First-principles data

At the ωB97M-V//PBE0-D3(BJ) level, the gas-phase reaction Cu(Me-amd) + H2O → Cu(OH) + HMe-amd (Me-amd: N,N'-dimethylacetamidinato) (remark: not checked against measurements) shows a Gibbs energy of reaction at 500 K and 1 bar of 29 kJ/mol and a Gibbs energy of reaction at 700 K and 1 bar of 24 kJ/mol. According to ωB97M-V//PBE0-D3(BJ), the gas-phase reaction [ZnMe(OAc)]2 → 2 ZnMe(OAc) (remark: not checked against measurements) has a Gibbs energy of reaction at 500 K and 1 bar of 0.0 kJ/mol and a Gibbs energy of reaction at 700 K and 1 bar of -36 kJ/mol. At the ωB97M-V//PBE0-D3(BJ) level, the gas-phase reaction Rh(acnac)3 + H2 → RhH(acnac)2 + Hacnac (acnac: 4-methylamino-3-penten-2-onato) (remark: not checked against measurements) shows a Gibbs energy of reaction at 500 K and 1 bar of 10 kJ/mol and a Gibbs energy of reaction at 700 K and 1 bar of -10 kJ/mol.